| compound | symmetry | functional | result | lab value |
|---|---|---|---|---|
| ordered GaP₀.₂As₀.₄Sb₀.₄ | R3m | DFT-PBEsol | elastic constant C44 33.05 GPa; Poisson's ratio νH in the Hill approximation 0.257; HV (empirical estimate) 5.447 GPa; longitudinal wave velocity of the polycrystalline aggregate 4.585 km s⁻¹; transverse elastic wave velocity in the polycrystal 2.621 km s⁻¹; ΘD (elastic) 298.8 K | - |
| CaSrPBr | P4/mmm | PET-OMAD-S+D3(BJ) (machine-learned potential) | elastic constant C44 20.33 GPa; Poisson's ratio νH in the Hill approximation 0.258; longitudinal wave velocity of the polycrystalline aggregate 4.903 km s⁻¹; transverse elastic wave velocity in the polycrystal 2.802 km s⁻¹; ΘD (elastic) 312.8 K | - |
| ilmenite-type SnCaO₃ | - | SevenNet-0 (machine-learned potential) | elastic constant C44 50.90 GPa; Poisson's ratio νH in the Hill approximation 0.312; longitudinal wave velocity of the polycrystalline aggregate 6.211 km s⁻¹; transverse elastic wave velocity in the polycrystal 3.249 km s⁻¹; ΘD (elastic) 450.6 K | SnCaO3 (orthorhombic, Pnma): longitudinal speed of sound 6.97 km/s (polycrystal), transverse speed of sound 4.02 km/s (polycrystal) |
| FeCoNi | P3m1 | EAM (force field) | elastic constant C44 48.55 GPa; Poisson's ratio νH in the Hill approximation 0.341; longitudinal wave velocity of the polycrystalline aggregate 5.167 km s⁻¹; transverse elastic wave velocity in the polycrystal 2.537 km s⁻¹; ΘD (elastic) 379.5 K | FeCoNi (Fm-3m): Poisson's ratio 0.35 (polycrystal) |